Simulation summary

RuFeBr$_6$ (space group Cm) / HSE06 / magnitude of the largest Fe magnetic moment within atomic spheres 3.94 μ_B / magnitude of the largest Ru magnetic moment within atomic spheres 0.98 μ_B / magnitude of the largest Br magnetic moment within atomic spheres 0.12 μ_B
MnTlKCl$_4$ (space group P2$_1$/m) / HSE06 / magnitude of the largest Mn magnetic moment within atomic spheres 4.30 μ_B
CrTl$_3$F$_6$ (space group P2$_1$/c) / HSE06 / magnitude of the largest Cr magnetic moment within atomic spheres 2.44 μ_B
Ti$_7$MnSr$_6$Ba$_2$O$_{22}$ (space group Cmm2) / HSE06 / magnitude of the largest Mn magnetic moment within atomic spheres 3.96 μ_B
IrLiF$_5$ (space group C2/c) / HSE06 / magnitude of the largest Ir magnetic moment within atomic spheres 0.52 μ_B
MnSc2TiO6 (space group P21/c) / HSE06 / magnitude of the largest Mn magnetic moment within atomic spheres 4.08 μ_B
CrVCl4 (space group C2/c) / HSE06 / magnitude of the largest Cr magnetic moment within atomic spheres 3.46 μ_B / magnitude of the largest V magnetic moment within atomic spheres 2.49 μ_B
VAlKCl$_6$ (space group P-31c) / HSE06 / magnitude of the largest V magnetic moment within atomic spheres 2.49 μ_B
RuCoCaO$_6$ (space group P312) / HSE06 / magnitude of the largest Ru magnetic moment within atomic spheres 0.54 μ_B
ZrNi$_4$Cu$_3$O$_{12}$ (space group Im-3) / HSE06 / magnitude of the largest Ni magnetic moment within atomic spheres 1.21 μ_B / magnitude of the largest Cu magnetic moment within atomic spheres 0.24 μ_B
alluaudite-type AgNi$_3$H$_2$P$_3$O$_{12}$ / HSE06 / magnitude of the largest Ni magnetic moment within atomic spheres 1.76 μ_B
CrHgF$_5$ (space group C2/c) / HSE06 / magnitude of the largest Cr magnetic moment within atomic spheres 2.41 μ_B
VBiTlCl$_6$ (space group P-31c) / HSE06 / magnitude of the largest V magnetic moment within atomic spheres 2.51 μ_B
FeKF$_4$ (space group Pnma) / HSE06 / magnitude of the largest Fe magnetic moment within atomic spheres 4.07 μ_B / magnitude of the largest F magnetic moment within atomic spheres 0.11 μ_B
Sr2Ni(SeO3)2Cl2 (space group P21/c) / HSE06 / magnitude of the largest Ni magnetic moment within atomic spheres 1.71 μ_B
FeNi$_2$Na$_3$O$_6$ (space group C2/m) / HSE06 / magnitude of the largest Fe magnetic moment within atomic spheres 4.01 μ_B / magnitude of the largest Ni magnetic moment within atomic spheres 0.93 μ_B / magnitude of the largest O magnetic moment within atomic spheres 0.24 μ_B
Ga$_2$BiCaO$_6$ (space group R3) / HSE06 / magnitude of the largest O magnetic moment within atomic spheres 0.20 μ_B / magnitude of the largest Bi magnetic moment within atomic spheres 0.11 μ_B
HgCu$_2$SrBa$_2$O$_6$ (space group P4/mmm) / HSE06 / magnitude of the largest Cu magnetic moment within atomic spheres 0.65 μ_B
FeCuCsF$_6$ (space group P1) / HSE06 / magnitude of the largest Fe magnetic moment within atomic spheres 4.08 μ_B / magnitude of the largest Cu magnetic moment within atomic spheres 0.83 μ_B / magnitude of the largest F magnetic moment within atomic spheres 0.11 μ_B
NH$_5$VBP$_2$O$_9$ (space group P2$_1$/c) / HSE06 / magnitude of the largest V magnetic moment within atomic spheres 1.54 μ_B
V$_2$Ni$_2$O$_7$ (space group P2$_1$/c) / HSE06 / magnitude of the largest Ni magnetic moment within atomic spheres 1.71 μ_B
RbNaFeCl4 (space group P21) / HSE06 / magnitude of the largest Fe magnetic moment within atomic spheres 3.49 μ_B
FeCoLaCaO$_6$ (space group Pc) / HSE06 / magnitude of the largest Fe magnetic moment within atomic spheres 3.88 μ_B / magnitude of the largest Co magnetic moment within atomic spheres 1.41 μ_B
SrLi$_2$K$_2$F$_7$ (space group C2/m) / HSE06 / magnitude of the largest F magnetic moment within atomic spheres 0.48 μ_B